Computed values

At the LAK level, the (110) facet of Pb1 S2 Sn1 (P4/mmm, tetragonal) (5.9 Å film) shows an electron affinity of 2.7 eV.
According to vdW-DF-cx, a 2D form of hafnium(IV) sulfide (HfS2) has an electron affinity of 5.2 eV.
At the PBE0@PBE level, the (10-10) facet of Mg6 Se1 Te5 (P-3m1, trigonal) (3.6 Å film) shows an electron affinity of 3.4 eV.
Experiment gives PbTe (Fm-3m) an electron affinity of 4.6 eV. According to MS2, the (110) surface of rock-salt PbTe (Fm-3m) (11.6 Å film) has an electron affinity of 4.3 eV.
At the GGA-PBEsol level, the (110) surface of CsTlClI (P4mm) (13.7 Å film) shows an electron affinity of 2.0 eV.
According to HSE06+D3(BJ), the (100) facet of Cd4 S3 Se2 Zn1 (Imm2, orthorhombic) (4.1 Å film) has an electron affinity of 3.4 eV.
According to PBE+D3(BJ), a sheet of PtS2 (P-3m1) (2 layers) has an electron affinity of 4.7 eV.
At the HSE06@PBE level, the (11-20) surface of Ga2PAs (P3m1) (3.9 Å film) shows an electron affinity of 3.5 eV.
According to HSE06@PBE, the (100) surface of Ga2AlP3 (Imm2) (7.7 Å film) has an electron affinity of 4.0 eV.
In the lab, Si3N4 (amorphous) shows an electron affinity of 2 eV. According to GGA-PBEsol, the (0001) facet of β-trisilicon tetranitride (P6_3/m, hexagonal) (4.4 Å film) has an electron affinity of 4.6 eV.
Experimentally, SnO2 (P42/mnm) has an electron affinity of 4.8 eV. According to PBE+rVV10L, a 2D form of tin(IV) oxide (SnO2) (P-3m1, trigonal) (1 layer) has an electron affinity of 5.8 eV.
At the GGA-PBEsol level, the (010) facet of Ba1 Br1 Sb1 (Fdd2, orthorhombic) (10.2 Å film) shows an electron affinity of 3.2 eV.
According to GGA-PBEsol, the (010) facet of As1 In3 P1 Sb1 (Imm2, orthorhombic) (6.5 Å film) has an electron affinity of 4.6 eV.
According to HSE06, the (110) surface of zircon-type LuVO4 (I41/amd) (9.9 Å film) has an electron affinity of 4.6 eV.
According to r²SCAN, the (010) surface of AlTaO4 (Pbcn) (5.6 Å film) has an electron affinity of 2.8 eV.
At the r²SCAN level, a 2D form of cobaltous bromide (CoBr2) shows an electron affinity of 5.2 eV.
At the r²SCAN level, a 2D form of ordered CrI0.5Br2.5 (remark: doubtful) shows an electron affinity of 4.6 eV.
According to WC, the (010) facet of Al2 Ga1 In2 P5 (Cm, monoclinic) (7.9 Å film) has an electron affinity of 4.1 eV.
At the SCAN level, the (11-20) facet of Al2 As3 Ga3 P2 (R3m, rhombohedral) (4.0 Å film) shows an electron affinity of 3.7 eV.
At the GGA-PBEsol level, the (101) surface of Bi2O2Te (I4/mmm) (11.5 Å film) shows an electron affinity of 3.5 eV.
Experiment gives the (110) surface of AlSb (F-43m) an electron affinity of 3.65 eV (single crystal, (110) face, photoelectric threshold minus gap). At the PW91 level, the (110) surface of AlSb (F-43m) (8.8 Å film) shows an electron affinity of 3.9 eV.
According to LDA, the (110) surface of 3C-SiC (F-43m) (7.7 Å film, hydrogen-capped) has an electron affinity of 3.3 eV.
At the GGA-PBE level, the (11-20) facet of F4 In1 Na1 (R-3m, rhombohedral) (7.8 Å film) shows an electron affinity of 4.0 eV.
According to r2SCAN+rVV10, a 2D form of rhombohedral dibismuth triselenide (R-3m, rhombohedral) (2 layers) has an electron affinity of 5.1 eV.